DFT results

compound  system  method  remark  minimum bond length from adsorbed-species hydrogen to surface tantalum [angstrom]  d(H–H) in the adsorbate [angstrom]
H2 adsorbed on Al-terminated Al3Ta(110) precovered with 15.8 Ta per nm²  1.4 nm² cell  rev-vdW-DF2  an adsorbed state may be short-lived; it may split as it lands  2.07  0.81